Simulation summary

[scalar-relativistic ωB97M-V] an isolated pair of neutral Ne and Lu atoms, lowest electronic state found, relative to the separate atoms (remark: not checked against measurements): interatomic potential at 2 Å = 1.271 eV, interatomic potential at 2.2 Å = 0.708 eV, interatomic potential at 2.4 Å = 0.412 eV, interatomic potential at 2.6 Å = 0.246 eV, interatomic potential at 2.8 Å = 0.147 eV, interatomic potential at 3 Å = 0.085 eV
[HSE06] amorphous indium zinc oxide (In:Zn = 1:2 in atomic ratio) with interstitial oxygen, at a site where it relaxes in charge state 0 to a peroxide ion, with O–Zn bonds of 2.04, 2.05 and 2.11 Å on one O and 2.01 and 2.02 Å on the other (remark: a learned potential made the glass; not checked against measurements, and a related check on crystals missed; a single hole may be bound too weakly; one site in one model): (0/-1) CTL below the CBM = -0.17 eV, (-1/-2) CTL below the CBM = 0.62 eV, (0/-1) CTL above the VBM = 2.16 eV, (-1/-2) CTL above the VBM = 1.37 eV
[PBEsol ΔSCF on r²SCAN+rVV10 geometries] pristine rhodium (111) substrate, S atom (bonded to 3 Rh of the surface) of adsorbed atomic S, at a coverage of 1.01/nm²: binding energy E_b of the sulfur 2p3/2 level with respect to the Fermi energy after calibration to one experimental line = 161.77 eV
[harmonic transition-state theory on RPBE//rev-vdW-DF2] surface reaction CCHCHCCCHC_ads → CHCHCCCHC_ads + C_ads over Ir(211): log10 of the forward rate coefficient in s⁻¹ at 200 °C = -0.3, log10 of the forward rate coefficient in s⁻¹ at 300 °C = 2.0, log10 of the forward rate coefficient in s⁻¹ at 400 °C = 3.7, log10 of the backward rate constant in site⁻¹ s⁻¹ at 300 °C and unit coverages = -0.2
[r²SCAN with semicore states] amorphous phase of In-Ga-Zn-O with 4:1:1 cation stoichiometry, In atom (bonded to 6 O at 2.12 to 2.33 Å), quenched, defect-free, sample ID 3 (remark: such values missed their lab check, which had only other elements; a learned potential made the glass): ¹¹⁵In NMR quadrupolar coupling parameter C_Q = 137 MHz
[rev-vdW-DF2] reaction Rh(CH3C(O)CHC(CH2)O)(acac)* → Rh(acac)* + CH3C(O)CHC(CH2)O* on Si-terminated MnP-type RhSi(011) (axes b < a < c), acac: acetylacetonate (remark: this method missed its lab check; the surface itself rearranges; the saddle is mainly another motion than the bond's breaking): intrinsic activation energy of the surface step, from the adsorbed reactant = 0.14 eV
[r²SCAN+rVV10] PdCl2 bulk phase [Pnnm], etch reaction PdCl2(s) + NH3(g) → PdCl2(NH3)(g): overall reaction energy per atom removed = 1.26 eV
[r²SCAN+rVV10] free-standing (010) slab of antipolar orthorhombic (Pbca) HfO2 with 6 cation layers, indexed with a = 10.0 Å, b = 5.2 Å, c = 5.0 Å, coverage of 5 H2O per 50 Å² on each surface (remark: not checked against measurements): energy with respect to the bulk monoclinic (P21/c) phase and isolated H2O at 0 K = -50.4 meV per cation, parent bulk phase energy with the monoclinic (P21/c) bulk set to zero = 24.0 meV per cation
[PBEsol ΔSCF on r²SCAN+rVV10 geometries] Si(100)-(2×1), with one OH and one H on each dimer, and every OH on the same side of the row, surface Si atom (bonded to 3 Si, and to Cl of the adsorbate; 1.6 Å below the adsorbate-free surface's top heavy atom) beside reacted BCl3 (split into BCl2HO (with OH from the slab, with no bond to the surface) and Cl (on Si)), coverage 0.85 per nm² (remark: its lab check passed, but had no case like this; other products may be lower): E_B(Si 2p3/2) (adsorbate-free surface E_vac = 0, calibrated to one experimental line) = 104.68 eV, ΔBE(Si 2p3/2) vs. the substrate peak = 0.97 eV
[r²SCAN+rVV10] Al0.75Sc0.25N (wurtzite), Y content 8.33% of cation sites, (0001) epitaxial film, 0% biaxial strain, alloy modeled by one Al32Sc12Y4N48 SQS: mean Z* of N normal to the c axis = -2.77 e, mean BEC of N along c = -2.93 e
[PBEsol + Landauer transport] Σ9 (7 7 10)/(-1 -1 14)[1-10] asymmetric tilt grain boundary in bcc W (remark: the same calculation in r2SCAN missed its lab check): area-specific resistance = 1.58 fΩ m², ⟨R⟩ for electrons impinging from the (7 7 10) grain = 59.1 %, ⟨R⟩ for electrons impinging from the (-1 -1 14) grain = 60.7 %, Landauer–Büttiker conductance per unit area = 0.3788 ×10¹⁵ S/m²
[RPBE on r²SCAN+rVV10 geometries] one Al atom on free-standing pristine monolayer h-BN, at 2% biaxial tension (remark: not checked against measurements): permeation barrier across the sheet, referenced to the landing site = 5.60 eV
[DD-PBE0] substitutional F at the O site in a-InGaZnO with In:Ga:Zn = 3:2:1, host O site (original neighbors: Ga 1.82 Å, Zn 1.88 Å, In 2.14 Å), Fermi level: CBM, references: 1/2 F2, 1/2 O2 (remark: a learned potential made the glass; not checked against measurements; one site in one model): formation energy in charge state +1 = -0.59 eV, formation energy in charge state -1 = 0.44 eV
[PBE0-D3(BJ) on r²SCAN+rVV10 geometries] amorphous carbon-doped silicon oxide (SiCOH) with a methyl/Si molar ratio of unity (represented by Si22C22O33H66), one Ar atom (remark: not checked against measurements; the glass is a bond-switching model; in some cells the top is approximate, as no saddle converged, or the gas only turns or shifts at the saddle, or one of the path's saddles is unconfirmed, so the barrier may be too low): activation energy for permeation, from the gas phase to the top of the easiest path through the glass (median of 5 cells) = 0.31 eV, overall diffusion barrier along the optimal minimum-energy path (MEP) through the glass, referenced to the lowest-energy site (5-cell median) = 0.47 eV
[PBE0-D3(BJ)//ωB97X-D3(BJ)] the gas-phase dissociative electron attachment e⁻ + SbCl2(OMe) → SbCl(OMe)⁻ + Cl (remark: not checked against measurements): 0 K thermochemical threshold energy = 2.10 eV
[PBE0-D3(BJ)//ωB97X-D3(BJ)] gaseous Mo(NtBu)2Br2, name: dibromobis(tert-butylimido)molybdenum (remark: not checked against measurements): vertical ionization energy = 8.52 eV, adiabatic ionization energy = 7.90 eV, EA (vertical) = 1.10 eV, AEA = 1.72 eV, VDE of the anion = 2.19 eV
[HSE06] YAG (Y3Al5O12) [Ia-3d], N on O's site (remark: a further charge may be stable; the carriers may be the host's own; a charge may not be stable; not checked against measurements): highest stable charge state = 5 e
[r²SCAN] amorphous In-Ga-Zn oxide (In:Ga:Zn = 1:2:1), Ga atom (bonded to 4 O; 3.29 Å from the defect) at interstitial H (charge +1; as a hydroxyl; nearest metals Ga at 2.4 Å, In at 2.6 Å, In at 2.7 Å, In at 2.9 Å and In at 3.0 Å) (remark: such values missed their lab check; a learned potential made the glass): ⁷¹Ga C_Q = 20.0 MHz, asymmetry η_Q of the quadrupole coupling tensor = 0.38
[HSE06 on r²SCAN geometries] amorphous phase of In-Ga-Zn-O with 3:1:1 cation stoichiometry, In atom (neighbours O at 2.11, 2.16, 2.17, 2.17, 2.22 and 2.35 Å; nearest metal Zn at 2.95 Å; 3.39 Å from the defect) at an O vacancy holding one H (charge 0; as H on metal; the missing O was bonded to 3 In and 1 Ga; nearest metals Ga at 1.6 Å, In at 2.3 Å, In at 2.5 Å, In at 3.6 Å and Ga at 3.8 Å) (remark: a learned potential made the glass; it may ionize in a larger cell; this form is never the stable one in HSE06): s contribution to the local spin moment in the PAW sphere = 0.004 electrons, p spin population ρ_p inside the atom's PAW sphere = 0.004 electrons, d spin density integrated over the atom's PAW sphere = 0.002 electrons
[PBEsol ΔSCF on r²SCAN+rVV10 geometries] clean (100) surface of TiN, Cl atom (bonded to Ti of the surface) of reacted SiH2Cl2 (split into ClH2Si (on Ti) and Cl (on Ti)), at a coverage of 0.86/nm² (remark: its lab check passed, but had no case like this; other products may be lower): binding energy E_b of the chlorine 2p3/2 level with respect to the Fermi energy after calibration to one experimental line = 197.97 eV
[ωB97X-D3(BJ)] protolytic ligand substitution of WF6(g) with CH3CH(CH3)OH(g) that produces W(CH3CH(CH3)O)F5(g) and releases HF(g): entropy of activation at 298 K and 1 bar (singlet pathway, from separated reactants) = -170.0 J/(mol K), zero-point energy of the singlet transition state relative to the separated reactants = -2.1 kJ/mol
[LDA on r²SCAN+rVV10 geometries] isolated slab with 6 metal-atom layers built from bulk ferroelectric Pca21 Hf0.5Zr0.5O2 in the (001) orientation, polar axis c, Hf and Zr in alternate planes, with 2 × (F⁻ added on the positive face and O replaced by F on the negative face) per 26 Å² cell, faces named by its polarization as cut (remark: not checked against measurements; the film left that phase as it relaxed, and what it became depends on the search): surface excess energy per unit area, averaged over the top and bottom surfaces and referenced to the crystal and free HF and H2O at 0 K = -0.111 J m⁻², relative energy (references: monoclinic P21/c bulk, free HF and free H2O, 0 K) = 13.4 meV per cation, E_vac(P+ face) − E_vac(P− face) = 0.01 eV
[PBE0-D3(BJ)/SMD//B3LYP-D4] aqueous-phase scission of the silicon–oxygen bond in SiF3-OSi(OH)F2 (a molecular model for SiO2) by the F⁻ ion, plus 3 explicit H2O, etchant conc. 1 M, proceeding associatively on a path other than the lowest found (remark: this method missed its lab check; rough, as a constrained structure stands in for a saddle; the vibrations don't confirm a saddle): overall free-energy barrier ΔG‡ (25 °C, largest climb from the reactants or any earlier minimum) = 48.3 kJ/mol
[r²SCAN] amorphous phase of In-Ga-Zn-O with 2:1:1 cation stoichiometry, Ga atom (bonded to 5 O; to 6 O without the defect; 2.80 Å from the defect) at interstitial H (charge -1; as a hydroxyl; nearest metals Ga at 2.4 Å, Ga at 2.7 Å, In at 2.7 Å, Ga at 2.8 Å and Ga at 3.1 Å) (remark: not checked against measurements; a learned potential made the glass; the structure isn't a minimum in HSE06; it may ionize in a larger cell; metals trap two of the electrons, and in HSE06 such forms are almost never as stable as charge +1; without the cell's charged background, about 0.2 eV higher per unit of positive charge; with the core hole its sign may differ): initial-state gallium 1s core-electron binding energy minus its mean value in the film without defects = 0.11 eV, initial-state ΔBE(Ga 1s) vs. the same atom without the defect = 0.05 eV